hexagonal barium titanate (space group P6$_{3}$/mmc), F$_{O}$, Wyckoff position 6h (0.52, 0.04, 0.25) by r²SCAN with HSE06 band edges (remark: further charges may be stable; The perfect crystal gains by a distortion that a defect or a carrier set off in another calculation, so it is probably unstable at 0 K, and these numbers are for the undistorted form; Its formation energy is below zero at every Fermi level, so either the crystal takes up this defect in bulk, or a competing phase that would limit it isn't listed) → unpaired-spin count for q = +1 0.00, unpaired-spin count for q = 0 1
Ca2Al2O5 (space group Fmmm), O vacancy, site 8f at 0.25 0.25 0.25 by r²SCAN with HSE06 band edges (remark: further charges may be stable) → unpaired-spin count for q = +2 0.00, unpaired-spin count for q = +1 1, unpaired-spin count for q = 0 0.00
MgCdZn2Te4 (space group I-42m), Li on Cd's site by r²SCAN+rVV10 with HSE06 band edges (remark: further charges may be stable) → unpaired-spin count for q = 0 1, unpaired-spin count for q = -1 0.00
cubic antiperovskite Ca$_{3}$BiN, Fe$_{Ca}$ by r²SCAN with HSE06 band edges (remark: further charges may be stable) → unpaired-spin count for q = 0 4
CaSnO3 (space group Pnma), Sn on Ca's site by r²SCAN with HSE06 band edges → unpaired-spin count for q = +2 0.00, unpaired-spin count for q = +1 1, unpaired-spin count for q = 0 0.00
Y6WO12 (space group R-3), Nb on W's site by r²SCAN with HSE06 band edges → unpaired-spin count for q = +1 0.00, unpaired-spin count for q = 0 1, unpaired-spin count for q = -1 0.00
MgCdSe2 (space group R3m), Se on Cd's site by r²SCAN+rVV10 with HSE06 band edges (remark: further charges may be stable) → unpaired-spin count for q = +2 0.00, unpaired-spin count for q = +1 1, unpaired-spin count for q = 0 0.00, unpaired-spin count for q = -2 0.00
CuAlSnSe4 (space group I-4), Sn on Cu's site by r²SCAN+rVV10 with HSE06 band edges (remark: further charges may be stable) → unpaired-spin count for q = +3 0.00, unpaired-spin count for q = +2 1, unpaired-spin count for q = +1 0.00
kesterite Ag$_{2}$ZnGeSe$_{4}$, Zn$_{Ge}$ by r²SCAN with HSE06 band edges (remark: further charges may be stable) → unpaired-spin count for q = 0 2, unpaired-spin count for q = -1 1, unpaired-spin count for q = -2 0.00
ZnAlON (space group Pmc2$_{1}$), N$_{O}$ by r²SCAN with HSE06 band edges → unpaired-spin count for q = 0 1, unpaired-spin count for q = -1 0.00
2H-tin disulfide (space group P$\bar{3}$m1), S$_{Sn}$ by r²SCAN+rVV10 with HSE06 band edges (remark: further charges may be stable) → unpaired-spin count for q = +1 1, unpaired-spin count for q = 0 0.00
silver(III) oxide (Ag$_{2}$O$_{3}$) (space group Fdd2), V$_{Ag}$ by r²SCAN with HSE06 band edges → unpaired-spin count for q = +2 1, unpaired-spin count for q = +1 0.00, unpaired-spin count for q = -1 0.00